kappa-Zr9Mo4O3, S atom occupying an O lattice site, 1 out of 6 / GGA-PBEsol / density of states within about 0.4 eV of the Fermi energy 0.706 states/eV per atom
BaSr2Ca4 (space group P3m1), neutral Sr-on-Ba antisite, 28-atom cell, from the pure elements / GGA-PBEsol / formation enthalpy -0.04 eV
Sc3As2Te (space group P63/mmc), P substituting for Te, 1 in 8 / GGA-PBEsol / substitutional energy 0.11 eV
Cu2SiSe3 (space group Cmc2_1), Ga atom occupying a Si lattice site, 1 out of 6 / r2SCAN+D4 (remark: doubtful: it includes the strain energy of another functional's geometry) / substitutional energy -0.62 eV
LaPtPdIn (space group P-6m2), Ni atom occupying a Pt lattice site, 1 out of 8 / r2SCAN meta-GGA / lattice parameter a 4.635 angstrom / unit-cell parameter c 9.449 angstrom / avg. dopant–NN distance (11 neighbors) 2.998 angstrom / per-atom volume change ΔV/V0 -0.512 %
Y3Co7Ni2 (space group C2/m), neutral missing Co atom (6-fold site), 36-site supercell / GGA-PBEsol (remark: doubtful: it relaxed to a cell whose proportions differ from the given one's by over 8%) / density of states within about 0.4 eV of the Fermi energy 1.200 states/eV per atom / spin polarization ratio near the Fermi energy -45.78 % / net spin magnetisation per cell 21.72 μB / largest on-site spin moment 1.220 μB
ordered InP0.625As0.375 (space group Cm), Pb atom occupying an In lattice site (site 5 of 6), 1 out of 16 / r2SCAN+rVV10 (remark: doubtful) / substitutional energy 1.52 eV
Pt2S3 (space group R-3m), neutral missing S atom (site 1 of 3), 30-site supercell / r2SCAN+D3(BJ) / average outward movement of the atoms coordinating the defect site -0.002 angstrom / maximum change in position of a host atom 0.068 angstrom
Li2TlBiCl6 (space group R-3), Zn atom occupying a Li lattice site, 1 out of 6 / SOGGA / net spin magnetisation per cell 0.999 μB / largest on-site spin moment 0.426 μB
HfAuIn (space group I4/mmm), (110) surface, 9.5 Å film / r2SCAN meta-GGA / average nearest-neighbor distance ⟨dNN⟩ 2.797 angstrom / geometric slab thickness excluding atomic radii 7.710 angstrom / minimum nearest-neighbour distance 2.727 angstrom
TaNbNiSi2 (space group Cm) / MACE-MPA-0 (machine-learned potential) / volume 14.1 A^3/atom
double perovskite Sr2YTaO6 / BEEF-vdW (remark: doubtful: it includes the strain energy of another functional's geometry) / E_f -3.27 eV atom⁻¹
rock-salt TiN, Si atom occupying a Ti lattice site, 1 out of 27 / r2SCAN+D3(BJ)-ATM / substitutional energy 3.75 eV
Y3Sn7 (space group Cmmm), neutral missing Sn atom (site 3 of 4), 30-site supercell / HSE12 / density of states within about 0.4 eV of the Fermi energy 0.308 states/eV per atom
TaPt2 (space group Cmcm), (001) surface, 11.8 Å thick film / r2SCAN+rVV10 / density of states within about 0.2 eV of the Fermi energy 0.461 states/eV per atom
ordered AlP0.5As0.5 (space group Pmn2_1), (100) surface, 5.9 Å thick film / MS1 / ionisation energy 5.84 eV
ScHf2NbO8 (space group I-4), neutral Hf vacancy (4-fold site), 24-atom cell / r2SCAN+D3(BJ)-ATM / net spin magnetisation per cell 4 μB / largest on-site spin moment 0.792 μB
Zr2NiP2 (space group P6_3/mmc) / r2SCAN+rVV10 / density of states within about 0.2 eV of the Fermi energy 0.179 states/eV per atom
Cs2NaScH6, (110) film, about 9 Å thick, with fluorine in place of the outermost hydrogen / HSEsol / computed minimum direct band gap 4.097 eV
ZrTaN3 (space group Pnma), (001) surface, 12.0 Å thick film / HISS+SOC / computed bandgap 1.40 eV
CaZn3Ga (space group I4mm), Li atom occupying a Ga lattice site, 1 out of 5 / r2SCAN+D3(BJ)-ATM+SOC (remark: doubtful: it includes the strain energy of another functional's geometry) / substitutional energy 1.05 eV
tolbachite (CuCl2) (space group C2/m) / DFT-LDA / magnetization M 0.00 μB/atom
FeCoAl2 (space group Fm-3m), (110) surface, 4.0 Å film / HSE06 hybrid DFT (remark: doubtful) / electron work function 4.57 eV
SrHfO3 (space group Cmcm), Gd atom occupying a Sr lattice site (4-fold site), 1 out of 8 / PET-OMat-S (machine-learned potential) / substitutional energy 0.05 eV
Pt10CdSbSi2 (space group I4/mmm) / GGA-PBEsol / density of states within about 0.4 eV of the Fermi energy 0.319 states/eV per atom / G_VRH 75.61 GPa / modulus of elasticity (Hill average) 204.1 GPa / Γ-point frequency of the computational cell's topmost phonon branch 380.3 1/cm / ΔE_mix vs. P4/mmm Pt5CdSi and P4/mmm Pt5SbSi -43.00 meV atom⁻¹ / Poisson's ratio (Voigt–Reuss–Hill average) 0.349
YNb3Fe8 (space group P3m1), neutral missing Fe atom (next to 6 Fe, 3 Nb and 3 Y), 36-site supercell / GGA-PBEsol / density of states within about 0.4 eV of the Fermi energy 1.215 states/eV per atom / spin polarization ratio near the Fermi energy -6.18 % / net spin magnetisation per cell 20.6 μB / largest on-site spin moment 1.407 μB
Ga2AlN2As (space group Imm2), (100) surface, 3.4 Å thick film / GGA-PBEsol / ionisation energy 3.83 eV
LaYNiCu (space group Amm2) / TASK / density of states within about 0.2 eV of the Fermi energy 0.739 states/eV per atom
BaLa2SnO6 (space group P2_1/c), (001) surface, 13.1 Å thick film / HISS / conduction band minimum below the vacuum level 0.78 eV
HfSnSe2Te2 (space group P-3m1), neutral Sn on the Hf site, 24-atom cell, chemical potentials of the pure elements / MS-B86bl (remark: doubtful: it includes the strain energy of another functional's geometry) / formation enthalpy 2.79 eV
Fe2Co5Si (space group Pbam), (100) surface, 12.0 Å thick film / r2SCAN meta-GGA / electron work function 4.22 eV
Nb2W2Se7Te (space group P1) / r2SCAN+D3(BJ) / lattice parameter a 3.412 angstrom / lattice constant b 5.907 angstrom / unit-cell parameter c 13.48 angstrom